Simulation summary

DFT-PBEsol run on In3Ga3N4Sb2 (space group Cm), +3% biaxial strain in the (100) plane, other dimensions held finished: ⟨dNN⟩ = 2.151 Å, shortest In–neighbor distance in the first coordination shell = 2.162 Å, maximum distance from In to its first-shell neighbors = 2.255 Å
DFT-PBEsol run on trigonal PdPtTe2 (space group #164), [1-100] axis strained by +2.4%, remaining dimensions unchanged finished: ⟨dNN⟩ = 2.785 Å, shortest Pt–neighbor distance in the first coordination shell = 2.780 Å, maximum distance from Pt to its first-shell neighbors = 2.813 Å
DFT-PBEsol run on BaSrNiAsO6 (space group F-43m), +3% uniaxial strain along [001], other dimensions held finished: ⟨dNN⟩ = 2.076 Å, shortest Ni–neighbor distance in the first coordination shell = 1.966 Å, maximum distance from Ni to its first-shell neighbors = 2.076 Å
DFT-PBEsol run on orthorhombic lanthanum dititanate (space group #36), [010] axis strained by -3.6%, remaining dimensions unchanged finished: ⟨dNN⟩ = 1.961 Å, shortest O–neighbor distance in the first coordination shell = 1.776 Å, maximum distance from O to its first-shell neighbors = 1.976 Å